Formula & Symmetry & System & Theory & Substitution energy [eV] \\
\hline
Zn₃RuCa₂ & R-3m & La_Ca, substitution level 1/8 & SevenNet-0 (machine-learned potential) & -0.42 \\